| formula | symmetry | method | electron density of states mass [m_e] | effective density of conduction states at 300 K [per cm³] | distance to the next conduction band [eV] | hole mass [m_e] | hole density of states mass [m_e] | effective density of valence states at 300 K [per cm³] |
|---|---|---|---|---|---|---|---|---|
| cubic RbAg$_{3}$TiSe$_{4}$ | P$\bar{4}$3m | r²SCAN+rVV10 | 0.54 | 1e+19 | 0.25 | 0.78 | 2.0 | 7e+19 |